{"compound": "In7Sn5", "space_group": "Pmm2", "system": "Al substituting for Sn (next to 6 In and 6 Sn), 6.67% Al", "method": "r2SCAN", "lattice parameter a [Å]": 3.542, "lattice constant b [Å]": 10.47, "unit-cell edge length c [Å]": 8.605, "mean dopant-site bond length (CN = 12) [Å]": 3.277, "relative variation of the volume per atom [%]": -0.776}
{"compound": "NbV₂Ga₂", "space_group": "C2/m", "method": "r2SCAN", "lattice parameter a [Å]": 9.011, "lattice constant b [Å]": 3.402, "unit-cell edge length c [Å]": 6.580}